formula; space group; case; functional; remark; defect formation energy [eV]
monoclinic Mg2Pb5S5Se2; No. 8; neutral Se antisite on the S site (Se_S) (site 4 of 5), 42-atom simulation cell, with respect to the elemental phases; AM05; doubtful: it includes the strain energy of another functional's geometry; 0.0
cubic TiTaMoRu; No. 216; neutral Ru antisite on the Ti site (Ru_Ti), 32-atom simulation cell, with respect to the elemental phases; HSE06 hybrid DFT; doubtful: it includes the strain energy of another functional's geometry; 0.9
tetragonal TiTaCo2Al4; No. 99; neutral Co antisite on the Al site (Co_Al) (next to 4 Co and 4 Ta), 32-atom simulation cell, with respect to the elemental phases; DFT (PBEsol); -; 0.7
monoclinic Tl2PbZrS4; No. 15; neutral Zr antisite on the Pb site (Zr_Pb), 32-atom simulation cell, with respect to the elemental phases; DFT (PBEsol); -; -1.2
KLiZnTe2; I-4m2; neutral Li interstitial, 25-atom cell, from the pure elements; r2SCAN meta-GGA; -; 1.1
hexagonal UPdSn; No. 194; neutral vacant Pd site (Va_Pd), 36-atom simulation cell, with respect to the elemental phases; r2SCAN meta-GGA; -; 1.6
NaMnO4; P21/c; neutral Na vacancy, 24-atom cell, from the pure elements; HSE06 hybrid DFT; -; 5.8
hexagonal ScHfZr6; No. 187; neutral Zr self-interstitial (Zr_i), 24-atom simulation cell, with respect to the elemental phases; DFT (PBEsol); -; 2.8
tetragonal Pb3SnSe3Te; No. 99; neutral Pb antisite on the Te site (Pb_Te), 32-atom simulation cell, with respect to the elemental phases; DFT-LDA; doubtful: it includes the strain energy of another functional's geometry; 1.5
Sc4In3AlN8; Pm; neutral N interstitial, 32-atom cell, from the pure elements; r2SCAN+SOC; doubtful: it includes the strain energy of another functional's geometry; 3.2
orthorhombic Y3GeTe2; No. 71; neutral vacant Y site (Va_Y) (site 1 of 2), 30-atom simulation cell, with respect to the elemental phases; SOGGA; doubtful: it includes the strain energy of another functional's geometry; 2.9
rhombohedral Y2Sc2GaN5; No. 166; neutral Sc self-interstitial (Sc_i), 30-atom simulation cell, with respect to the elemental phases; HSE06 hybrid DFT; doubtful: it includes the strain energy of another functional's geometry; 1.5